Formula	Space group	Case	Method	Remark	top zone-centre optical mode [1/cm]
ordered InSbS1.5Se1.5	R3m	under biaxial strain of +2% in the (0001) plane	rVV10	without LO-TO splitting	242
SnSbTe3	P21/m	in the GeSbTe3 lattice	rVV10	without LO-TO splitting	162
PdAu2In	P4/mmm	-	DFT-PBEsol	without LO-TO splitting	163
LaLuCN2O2	P3m1	-	SevenNet-l3i5 (machine-learned potential)	without LO-TO splitting	2173
CdSnAs2	P-4m2	-	DFT-PBEsol	without LO-TO splitting	220
silver gallium ditelluride (AgGaTe2)	I-42d	under biaxial strain of -3% in the (110) plane	DFT-PBEsol	without LO-TO splitting	212
LaYPd4Al2	P-6m2	-	PET-OMat-S (machine-learned potential)	without LO-TO splitting	273
TaNbVN3	P3	-	DFT-PBEsol	without LO-TO splitting	695